Simulation summary

RPBE//rev-vdW-DF2 gives atomic B adsorbed on Al-terminated θ-CuAl2(001) (remark: the same calculation in rev-vdW-DF2 missed its lab check) a formation energy (against BH3(g) and H2(g)) of -0.33 eV.

rev-vdW-DF2 gives CHOH adsorbed on the Ru(0001) surface with 1.3 preadsorbed EtCp ligands per nm² (1.59 nm² cell) (remark: this method missed its lab check on clean surfaces; an adsorbed state may be short-lived) a formation energy (against CH4(g), H2O(g) and H2(g)) of 1.27 eV.

RPBE//rev-vdW-DF2 gives CH<sub>3</sub>C(CH<sub>2</sub>)N adsorbed on the (111) facet of NiSi<sub>2</sub> with Si as the terminating layer (remark: the same calculation in rev-vdW-DF2 missed its lab check) a formation energy (against CH4(g), NH3(g) and H2(g)) of 3.79 eV.

r2SCAN meta-GGA gives interstitial F in amorphous Ga-Zn oxide (Ga:Zn = 1:5) (at a site where it rests at charge -1 as a fluoride ion, with F bonded to Ga at 1.89 Å, Zn at 2.01 Å, Fermi level at the conduction band minimum, against ½F2) (remark: a learned potential made the glass; not checked against measurements; one site in one model) a formation energy (charge -1) of -3.50 eV.

optB88-vdW//rev-vdW-DF2 predicts that H atom adsorbed on Rh(111) at a H precoverage of 13.9 nm⁻² (1.01 nm² cell) (remark: the same calculation in rev-vdW-DF2 missed its lab check on clean surfaces) has a formation energy (against H2(g)) of -0.40 eV and a change in adsorption energy from the clean surface (positive if weaker) of 0.06 eV.

optB88-vdW//rev-vdW-DF2 predicts that Ta(CH<sub>3</sub>O) adsorbed on (10-11)-oriented ε-TaN terminated by nitrogen atoms (remark: the same calculation in rev-vdW-DF2 missed its lab check) has a formation energy (against Ta(s), CH4(g), H2O(g) and H2(g)) of -0.20 eV.

HSE06 hybrid DFT gives oxygen vacancy near the a-SiO<sub>2</sub>/a-InGaZnO<sub>4</sub> interface (model 2) (6.4 Å into the amorphous InGaZnO4 from interface 2, at a site bonded to 2 Ga + 1 In + 1 Zn, Fermi level at the VBM of amorphous InGaZnO4, against O2 molecules) (remark: one site in one model; not checked against measurements) a formation energy (charge 0) of 4.30 eV.

optB88-vdW//rev-vdW-DF2 gives atomic H adsorbed on Ir(211) precovered with 3.7 O per nm² (1.09 nm² cell) (remark: the same calculation in rev-vdW-DF2 missed its lab check on clean surfaces) a formation energy (against H2(g)) of -0.40 eV and a change in adsorption energy from the clean surface (positive if weaker) of 0.32 eV.

DD-PBE0 predicts that interstitial oxygen in amorphous indium gallium oxide (In:Ga = 1:1) (at a site where it rests at charge 0 as a peroxide ion, with O bonded to Ga at 2.00 Å, In at 2.16 Å, and O bonded to In at 2.22 Å, In at 2.34 Å, In at 2.53 Å, Fermi level at the conduction band minimum, against ½O2) (remark: a learned potential made the glass; not checked against measurements, and a related check on crystals missed; one site in one model) has a formation energy (charge 0) of 1.09 eV and a formation energy (charge -2) of -1.58 eV.

HSE06 hybrid DFT predicts that V_C near the interface of 4H-SiC with SiO<sub>2</sub> on both polar c-plane faces (3.1 Å into the 4H-SiC from interface 2, the C face, (000-1), of 4H-SiC against SiO2, at a site bonded to 4 Si, Fermi level at the VBM of 4H-SiC, against graphite) (remark: one site in one model; not checked against measurements) has a formation energy (charge +2) of 1.65 eV, a formation energy (charge +1) of 2.95 eV, a formation energy (charge -1) of 7.04 eV and a formation energy (charge -2) of 9.81 eV.

HISS predicts that a peroxide O-O bond arising from self-trapping of holes (net charge +2) in the amorphous Ga<sub>2</sub>O<sub>3</sub> network (mean over sites at the top of the valence band, Fermi level at the conduction band minimum, against the perfect film) (remark: a learned potential made the glass; not checked against measurements, and a related check on crystals missed) has a formation energy (charge +2) of 5.78 eV.

HSE06 hybrid DFT gives the molecular O<sub>2</sub> interstitial defect in low-density a-InGaZnO<sub>4</sub> (5.53 g/cc) (at a site beside a void where it rests at charge 0 as a triplet O2 molecule, with O bonded to no metal, and O bonded to no metal, Fermi level at the conduction band minimum, against O2 gas) (remark: a learned potential made the glass; not checked against measurements, and a related check on crystals missed; without dispersion; one site in one model) a formation energy (charge 0) of 0.10 eV, a formation energy (charge -1) of 0.22 eV and a formation energy (charge -2) of -0.10 eV.

RPBE//rev-vdW-DF2 predicts that SiHF_ads on molybdenum (110) (remark: the same calculation in rev-vdW-DF2 missed its lab check) has a formation energy (against HF(g), SiH4(g) and H2(g)) of -2.41 eV.

optB88-vdW//rev-vdW-DF2 gives ZrCpCl adsorbed on Si-terminated ZrSi2(021) (axes c < a < b) (remark: the same calculation in rev-vdW-DF2 missed its lab check) a formation energy (against Zr(s), CH4(g), HCl(g) and H2(g)) of 1.16 eV.

r2SCAN+rVV10//rev-vdW-DF2 predicts that C<sub>2</sub>H<sub>5</sub>(ads) on RhAl(110) with Al/Rh termination (remark: the same calculation in rev-vdW-DF2 missed its lab check) has a formation energy (against CH4(g) and H2(g)) of 1.39 eV.

RPBE//rev-vdW-DF2 predicts that CH<sub>3</sub>N(CH<sub>2</sub>)CH<sub>2</sub>_ads on copper (111) (remark: the same calculation in rev-vdW-DF2 missed its lab check) has a formation energy (against CH4(g), NH3(g) and H2(g)) of 5.04 eV.

r2SCAN+rVV10//rev-vdW-DF2 gives Ru(acac)2 adsorbed on Al-terminated RuAl(100) (acac: acetylacetonate) (remark: the same calculation in rev-vdW-DF2 missed its lab check) a formation energy (against Ru(s), CH4(g), H2O(g) and H2(g)) of 7.77 eV.

DD-PBE0 predicts that an O vacancy holding two H in amorphous Ga-Zn oxide (Ga:Zn = 2:1) (mean over sites, Fermi level at the conduction band minimum, against ½O2 and ½H2) (remark: a learned potential made the glass; not checked against measurements) has a formation energy (charge +2) of 5.43 eV and a formation energy (charge 0) of 4.19 eV.

rev-vdW-DF2 gives CHCHCHCHCCH adsorbed on Si-terminated PtSi(011) (axes b < a < c) (remark: this method missed its lab check) a formation energy (against CH4(g) and H2(g)) of 6.67 eV.

optB88-vdW//rev-vdW-DF2 gives MoF adsorbed on Si-terminated Mo5Si3(110) (remark: the same calculation in rev-vdW-DF2 missed its lab check) a formation energy (against Mo(s), HF(g) and H2(g)) of -0.47 eV.

HISS predicts that chlorine incorporated in place of oxygen in an amorphous In-Zn-O network (In-to-Zn ratio of 1 to 3) (mean over sites, Fermi level at the conduction band minimum, against ½Cl2 and ½O2) (remark: a learned potential made the glass; not checked against measurements; the sites that gave a value needn't be typical; some sites trap no further electrons; some of its traps are shallow in r2SCAN, and may ionise in a larger cell) has a formation energy (charge -1) of 4.02 eV.

optB88-vdW//rev-vdW-DF2 gives Al(C<sub>2</sub>H<sub>5</sub>)Cl(ads) on CoAl(110) with Al/Co termination (remark: the same calculation in rev-vdW-DF2 missed its lab check) a formation energy (against Al(s), CH4(g), HCl(g) and H2(g)) of -1.65 eV.

DD-PBE0 predicts that O interstitial in amorphous In-Ga-Zn-O (In:Ga:Zn = 5:1:3) (at a site where it rests at charge 0 as a peroxide ion, with O bonded to In at 2.15 Å, In at 2.15 Å, Ga at 2.33 Å, and O bonded to Ga at 1.91 Å, In at 2.51 Å, Fermi level at the conduction band minimum, against ½O2) (remark: a learned potential made the glass; not checked against measurements, and a related check on crystals missed; one site in one model) has a formation energy (charge 0) of 0.80 eV and a formation energy (charge -2) of -1.25 eV.

optB88-vdW//rev-vdW-DF2 predicts that Ti(N(CH3)2)2(HCl)N adsorbed on N/Ti-terminated TiN(100) (remark: the same calculation in rev-vdW-DF2 missed its lab check; some starts fell apart, so it may be short-lived) has a formation energy (against Ti(s), CH4(g), NH3(g), HCl(g) and H2(g)) of 2.32 eV.